r²SCAN+D4 gives Sb4S3 (Pnma) an E_form of -0.15 eV per atom. r²SCAN gives C15 YRh2 a bulk modulus B0 of 167 GPa. r²SCAN, intrinsic part, bands filled at 300 K gives BaPd3Sn2 (P6mm) a spin Hall conductivity (r2SCAN) of 150 ħ/e S/cm and a r2SCAN spin Hall conductivity with spin polarization parallel to the spin current of 95 ħ/e S/cm. r²SCAN+U predicts that La4Cu3MoO12 (P2_1/m) (remark: without scattering by spins) has a r2SCAN+U phonon thermal conductivity in the a direction at 300 K from Boltzmann transport theory of 1.68 W m⁻¹ K⁻¹, a r2SCAN+U phonon thermal conductivity in the b direction at 300 K from the Boltzmann transport equation of 2.19 W m⁻¹ K⁻¹, a phonon thermal conductivity in the c direction at 300 K from the BTE with r2SCAN+U force constants of 1.70 W m⁻¹ K⁻¹, a maximum directional κL at 300 K from the r2SCAN+U phonon Boltzmann transport equation of 2.19 W m⁻¹ K⁻¹ and a r2SCAN+U BTE mean phonon thermal conductivity at 300 K neglecting phonon-isotope scattering of 1.86 W m⁻¹ K⁻¹. r²SCAN+U, with HSE06's ε∞ gives Li2Cr(CO3)(PO4) (P21) a highest Γ-point phonon frequency including LO–TO splitting of 1711 cm-1. r²SCAN gives Cu2Al2TeS3(101) (C2) a surface energy σ of 0.53 J m⁻². Meep, on r²SCAN gives Co3Al2B2 (Cmmm) an extinction ratio of the wire-grid polariser at a wavelength of 248 nm of 45.9 dB and a transmittance of the wire-grid polariser at a wavelength of 248 nm of 41 %. DD-r²SCANH with spin-orbit coupling predicts that ordered As2Se1.5S1.5 (P2_1/m) has a DD-r2SCANH minimum direct gap minus fundamental gap of 0.03 eV.